Crystal & Space group & System & Functional & Remark & Result \\
\hline
interstitial H in amorphous In-Ga-Zn oxide (In:Ga:Zn = 1:3:2) & - & mean over sites & DD-PBE0 & a learned potential made the glass; not checked against measurements; leaves out levels buried in the valence band, so may be too shallow; some of its traps are shallow in r2SCAN, and may ionise in a larger cell & filled Kohn-Sham defect level relative to the conduction band minimum (charge -1, as a hydroxyl beside two trapped electrons) -2.27 eV \\
WP2 & Cmc21 & r2SCAN structure, axes a < c < b & DFT-HSE06 & - & ρ₀λ product along a (constant mean free path approximation) 45.3 ×10⁻¹⁶ Ω m²; ρ₀λ product along b (constant mean free path approximation) 101 ×10⁻¹⁶ Ω m²; c-axis ρ₀λ figure of merit in the constant-mean-free-path approximation 37.3 ×10⁻¹⁶ Ω m²; resistivity-mean free path product ρλ in the constant-λ approximation (from the orientationally averaged conductivity) 51.0 ×10⁻¹⁶ Ω m² \\
Hf(NMe2)4 adsorbed on amorphous Si3N4 with 4.3 NH2 and 4.3 NH per nm² & - & coverage 0.86 per nm², intact & r2SCAN+rVV10 & one small patch, and a learned potential made the glass; the surface is metastable, as it has a lower form; a bond of the surface opens & Bader net charge on the adsorbed molecule or its fragments -0.05 e; VL shift upon adsorption -0.18 eV \\
interfacial Si dangling bond (O₂Si back-bonds) at the Si(110)/SiO$_2$ interface & - & 1.4 Å into the amorphous SiO2 from interface 1, total charge 0, reaction: Si-H + H2O → Si-OH + H2 & HISS & one path at one site in one model; not checked against measurements & energy of the reaction's starting structure, taking the isolated uncharged passivated site plus H$_2$O in vacuum as zero -0.29 eV; energy of the activated complex (ref. charge-neutral passivated site alone and free H$_2$O) 1.60 eV \\
Ir(acac)(CO)2 adsorbed on Si-terminated IrSi(011) (axes b < a < c) & - & acac: acetylacetonate & rev-vdW-DF2 & this method missed its lab check & adsorbate binding energy (negative = attractive) -2.76 eV; formation energy referenced to solid Ir and gas-phase CH$_4$, H$_2$O and H$_2$ 6.98 eV \\
amorphous Si$_{44}$N$_{62}$H$_{26}$ (a model of SiN:H at 20 at.% H concentration) & - & one H2 molecule, site of lowest insertion energy in one supercell, nearest atom of the unperturbed glass 2.37 Å from its center, tightest contact H–H 2.38 Å, thermal motion neglected & r2SCAN+rVV10 & the glass is a bond-switching model & highest harmonic vibrational wavenumber of the guest in the rigid glass 4300 1/cm; 2nd highest harmonic vibrational wavenumber of the guest in the rigid glass 380 1/cm; rigid-host harmonic frequency ω of guest mode 3 (in descending order of frequency) 260 1/cm; ω$_{harm}$ of the guest (4th highest mode, fixed host) 170 1/cm \\
non-crystalline In–Ga–Zn oxide with [In]:[Ga]:[Zn] = 10:1:1 & - & In atom (neighbours O at 2.08, 2.14, 2.17, 2.21, 2.27 and 2.31 Å; nearest metal In at 3.21 Å; 4.69 Å from the defect) at an O vacancy (charge +1; the missing O was bonded to 4 In; nearest metals In at 2.2 Å, In at 2.2 Å, In at 2.3 Å, In at 2.3 Å and In at 3.4 Å) & HSE06 on r2SCAN geometries & a learned potential made the glass; it may ionize in a larger cell; this form is never the stable one in HSE06 & s contribution to the local spin moment in the PAW sphere 0.006 electrons; α minus β p-electron population in the atom's PAW sphere 0.003 electrons; local d spin magnetization in the PAW sphere 0.001 electrons \\
elementary step WCl$_6$* + * → WCl$_5$* + Cl* on tetragonal WSi$_2$(112) with Si termination & - & - & rev-vdW-DF2 & this method missed its lab check; the barrier may be too low, as DFT didn't follow the whole path & activation barrier relative to the adsorbed reactant 0.03 eV; TS energy vs. gas-phase reactant -2.24 eV \\
Si & Fd$\bar{3}$m & primary Si recoil, 144-atom cell, T = 0 K, struck atom bound to 4 Si atoms, initial momentum tilted about 3° from [210] and 38° from the direction of a bonding partner, Si atom 3.6 Å forward along the recoil axis at a lateral offset of 1.4 Å & r2SCAN molecular dynamics & - & maximum excursion d$_{max}$ of the primary knock-on atom (PKA) following a recoil of 6.91 eV 1.49 angstrom; maximum excursion d$_{max}$ of the primary knock-on atom (PKA) following a recoil of 9.95 eV 2.29 angstrom; maximum excursion d$_{max}$ of the primary knock-on atom (PKA) following a recoil of 11.9 eV 2.55 angstrom; maximum excursion d$_{max}$ of the primary knock-on atom (PKA) following a recoil of 14.3 eV 2.73 angstrom; maximum excursion d$_{max}$ of the primary knock-on atom (PKA) following a recoil of 15.7 eV 2.81 angstrom; maximum excursion d$_{max}$ of the primary knock-on atom (PKA) following a recoil of 17.2 eV 4.68 angstrom \\
amorphous Hf2Si2O5N2 & - & reaction Hf-N + H2O → Hf-OH + H-N of one molecule with one Hf-N bond, lowest found in a search over such bonds & r2SCAN on r2SCAN+rVV10 geometries & barely checked against measurements; a learned potential made the glass; probably about 0.2 eV too low, to judge by coupled cluster on molecules; the search is unsure in glasses with a metal; the attacked bond doesn't fully break & TS energy (relative to the isolated molecule and bare glass) -0.44 eV \\
La2Ni2In & Pbam & r2SCAN structure, axes c < a < b & LAK + Boltzmann transport with a constant mean free path & not checked against measurements & Δρ$_⊥$/ρ$_0$ (orbital, averaged over three axes, Bλ = 100 T·nm) 4.3 %; Δρ$_⊥$/ρ$_0$ (orbital, averaged over three axes, Bλ = 1000 T·nm) 80 %; ordinary (orbital) longitudinal magnetoresistance averaged over three axes at a field–mean-free-path product of 100 T nm 1.6 %; ordinary (orbital) longitudinal magnetoresistance averaged over three axes at a field–mean-free-path product of 1000 T nm 25 % \\
the sublimation Ga2(C3H7S)6(s) → Ga2(C3H7S)6(g) (C3H7S has SMILES CC(C)[S-]) & - & molecular crystal, space group P-1, 1 formula unit per primitive cell, hypothetical packing copied from the Al analogue, an ordered model of a disordered crystal & PBE0-D4//rev-vdW-DF2 & the same calculation in rev-vdW-DF2 missed its lab check on differences between like compounds & magnitude of the static lattice energy (vibrations neglected) 141.2 kJ/mol; ΔH$_{subl}$ at 298 K (est., static energy less 2RT) 136.3 kJ/mol; van der Waals (D4) contribution to the static-lattice sublimation energy 155.9 kJ/mol \\
polar orthorhombic (Pca21) HfO$_2$ with La on 18.8% of the cation sites and compensating vacancies on 4.69% of the O sites & - & stress-free, Hf$_{26}$La$_6$O$_{61}$ SQS supercell, one configuration & r2SCAN+rVV10 & not checked against measurements; the polar phase is strongly distorted & ε$_∞$ (mean) 4.63 \\
low-density a-InGaZnO$_4$ (ρ = 4.75 g/cm³) & - & O atom (bonded to 1 In, 1 Ga and 1 Zn; to 2 In, 1 Ga and 1 Zn without the defect; 3.86 Å from the defect) at an O vacancy holding two H (charge +2; as one H on metal and a hydroxyl; the missing O was bonded to 2 In and 1 Zn; nearest metals In at 2.0 Å, Zn at 2.5 Å, Zn at 2.8 Å, Zn at 3.7 Å and Ga at 4.0 Å) & DFT-r2SCAN & not checked against measurements; a learned potential made the glass; includes a lasting rearrangement of the glass; without the cell's charged background, about 0.2 eV higher per unit of positive charge; with the core hole its sign may differ & O 1s XPS binding energy shift (initial-state approximation) referenced to the mean of all O sites in the defect-free film 0.74 eV; initial-state O 1s core-level shift (CLS) from the same atom's binding energy in the pristine structure 0.72 eV \\
Si–O bond scission in aqueous SiF$_3$-OSiH$_3$, a molecular model of SiO$_2$, by H2O with the aid of H$_3$PO$_4$ & - & plus 3 explicit H2O, etchant conc. 1 M, proceeding associatively & PBE0-D3(BJ)/SMD//B3LYP-D4 & this method missed its lab check; in ωB97M-V/SMD it lies below a neighboring minimum, so is no barrier from that side & G(TS2) − G(separated reactants) for H transfer at 25 °C 15.8 kJ/mol; ΔG(TS3, H transfer) vs. separated reactants at 25 °C 21.6 kJ/mol \\
gaseous MoCl5(SH)⁺ & - & doublet, rearranged, cation of: pentachloro(sulfanyl)molybdenum & ωB97X-D3(BJ) & - & Hirshfeld charge on Mo 0.68 e; least positive chlorine partial atomic charge (Hirshfeld) -0.01 e; most positive chlorine Hirshfeld atomic charge 0.07 e; integrated spin density on the Mo atom (Hirshfeld partitioning) 0.76; lowest Hirshfeld spin population (N$_α$ − N$_β$) on one Cl atom 0.00; highest Hirshfeld spin population among the chlorine atoms 0.10 \\
Al_2 cluster adsorbed on Ir(111) & - & lowest-energy geometry found, no chemical reaction with the support & r2SCAN+rVV10 & this method missed its lab check & average adatom–adatom binding energy per atom of the cluster, isolated-adatom reference (positive = attractive) 0.03 eV; single-atom removal energy, referenced to an isolated adatom on the surface 0.05 eV; energy per metal atom referenced to the bulk phase of the metal -1.05 eV; E$_b$/n relative to isolated gas-phase atoms (positive = bound) 4.79 eV \\
the Σ35 (513)[11-2] symmetric tilt grain boundary in CsCl-type IrAl & - & - & r2SCAN + Landauer transport & this method missed its lab check on pure metals' clean boundaries; may not be converged & area-normalized resistance 8.18 fΩ m²; mean reflection coefficient for electrons 71.8 %; G/A (Landauer) 0.08783 ×10¹⁵ S/m² \\
Ba replacing Pb at the 180° (100) DW in tetragonal-phase PbTiO$_3$ & - & coherently strained on SrTiO$_3$, defect in the 0 charge state at (0, 0, 0) of the non-polar reference cell, areal defect density on the wall 1/65 Å⁻² & HSE06 on r2SCAN+rVV10 geometries & not checked against measurements & defect-to-DW binding energy (positive means attraction) 0.184 eV; magnitude of ΔE between the domains on either side of the wall 0.002 eV \\
lone sodium adatom on suspended monolayer 1H-WSe$_2$ with a tungsten monovacancy & - & relaxed adsorption geometry, approach from above & r2SCAN+rVV10 & - & QTAIM charge of Na 0.89 e; Hirshfeld atomic spin moment, Na 0.00 μB; N↑ − N↓ 1 μB; r$_{min}$(Na–Se) 2.80 angstrom \\
gas-phase reaction Bi(SiH3)3 → Bi(SiH3)2 + SiH3 & - & - & PBE0-D3(BJ) & not checked against measurements & bond dissociation enthalpy (BDE) at 298 K 221.6 kJ/mol; ΔS$_{rxn}$ at 298 K and 1 bar 160 J/(mol K) \\
clean Si-Co-Si trilayer-terminated CoSi$_2$(111) with adsorbed MoCl$_5$ & - & undissociated, 0.91 molecules/nm² & r2SCAN+rVV10 & at best metastable, as a reacted form is lower in r2SCAN+rVV10 & Bader net charge on the adsorbed molecule or its fragments -1.56 e; work function change upon adsorption 0.36 eV; adsorbate magnetic moment, Hirshfeld spin analysis, magnitude 2.53 μB \\
NF$_3$ on the hydroxylated (001) facet of anatase-phase TiO$_2$ carrying 4.7 terminal OH groups per nm² & - & undissociated, 0.78 molecules/nm² & r2SCAN+rVV10 & the real surface's reconstruction is left out; at best metastable, as a reacted form is lower in r2SCAN+rVV10 & Bader net charge on the adsorbed molecule or its fragments -0.02 e; VL shift upon adsorption -0.02 eV \\
dissociative electron attachment to gas-phase C$_2$F$_3$I yielding CF$_2$CI⁻ + F & - & parent molecule: trifluoroiodoethylene & r2SCAN-D4//ωB97X-D3(BJ) & not checked against measurements & thermodynamic energy threshold E$_{thr}$ at 0 K 2.35 eV \\
gas-phase reaction ZnMe(NMe2) → ZnHMe + MeN=CH2 & - & - & r2SCAN-D4//PBE0-D3(BJ) & not checked against measurements & H$_{TS}$ − H$_{reactants}$ at 298 K, single step 160.7 kJ/mol \\
alpha-GeSe & - & carbon interstitial & r2SCAN+rVV10 with HSE06 band edges & a lower state may be missing; a charge may not be stable & zero-phonon transition energy for electron capture by the q = -1 defect 0.83 eV; reorganization energy for electron capture by the q = -1 defect 0.20 eV; mean energy of the phonons coupled to electron capture by a center of charge -1 28 meV; Huang–Rhys factor (lower bound) for electron capture in the -1 charge state 7.1; classical barrier for nonradiative electron capture in the -1 charge state 0.50 eV; emission FWHM at 300 K for electron capture in charge state -1 0.25 eV \\
adsorbate-free W(100) & - & one impact of a neutral 8 eV He atom, incident along the normal, on a line that passes 1.27 Å from W at the top and 1.01 Å from W 1.5 Å below the top, slab at 0 K & r2SCAN molecular dynamics & one trajectory, not a mean & maximum depth d$_{max}$ of He below the topmost host atom (negative above it) -0.01 angstrom; smallest projectile–W internuclear distance during the collision 1.46 angstrom; max. recoil energy (target W atoms) 0.14 eV \\
CH$_2$FCH$_2$⁺ (rearranged) + H dissociation channel of gas-phase C$_2$H$_5$F⁺ & - & parent molecule: fluoroethane & ωB97M-V//ωB97X-D3(BJ) & not checked against measurements & dissociation energy at 0 K 0.61 eV \\
a Si dangling bond (backed by three Si) near the interface of SiO2 on Si0.75Ge0.25(001) strained to Si & - & 0.8 Å into the Si0.75Ge0.25 from interface 2, total charge +1, reaction: Si-H → bare Si + H in a nearby bond & r2SCAN + harmonic transition-state theory & one path at one site in one model; the products have a lower arrangement; only H's modes are counted; no tunnelling; the same calculation in HSE06 missed its lab check & ratio of reverse rate constants for H and D, k$_r$(H)/k$_r$(D), at 125 °C 1.8; ratio of reverse rate constants for H and D, k$_r$(H)/k$_r$(D), at 400 °C 1.6 \\
abstraction reaction TiCl$_4$ + SiCl$_3$ → TiCl$_3$ + SiCl$_4$ in the gas phase & - & - & ωB97M-V//ωB97X-D3(BJ) & - & Eckart tunneling coefficient of the highest-lying transition state at 100 °C 1; Eckart tunneling coefficient of the highest-lying transition state at 200 °C 1; Eckart tunneling coefficient of the highest-lying transition state at 300 °C 1; Eckart tunneling coefficient of the highest-lying transition state at 400 °C 1 \\
sulfur replacing aluminum at a Σ9 (221)/[1$\bar{1}$0] symmetrical tilt grain boundary in NiAl with the CsCl structure & - & 1.35 at/nm² of solute & PBEsol + Landauer transport & the same calculation in r2SCAN missed its lab check on pure metals' clean boundaries; a lower structure may exist; may not be converged & increase in resistance-area product over the clean boundary -0.020 fΩ m²; area-normalized resistance 1.05 fΩ m²; mean reflection coefficient for electrons 52.7 %; G/A (Landauer) 0.5035 ×10¹⁵ S/m² \\
antipolar orthorhombic (Pbca) HfO2 with Ce on 6.25% of the cation sites, with the dopants filling adjacent cation planes in turn, normal to the polar phase's c axis & - & stress-free, Hf30Ce2O64 cell & DFT-PBEsol & - & shortest axis of the pseudocubic unit cell 5.023 angstrom; middle pseudocubic lattice parameter 5.071 angstrom; longest pseudocubic axis 5.236 angstrom \\